First-principles data

HSE06 ΔSCF on r2SCAN+rVV10 geometries predicts that a Cl atom (in Cl2Si; bonded to Si; one of 2 alike) of the adsorbed product of the step O-Si(nPr)Cl2* + H → O-SiCl2* + C3H8 (earlier: Si(nPr)Cl3 binds at O-H and loses Cl as HCl) on silanol-terminated SiO$_2$ (α-cristobalite, (101) face) with 4.9 single ≡Si–OH sites per nm² (adsorbed at an areal density of 0.61/nm²) (remark: not checked against measurements; the product may have lower forms) has a core-level Cl 2p3/2 binding-energy shift (relative to Cl bonded to Si in gaseous Si(nPr)Cl3) of -0.37 eV.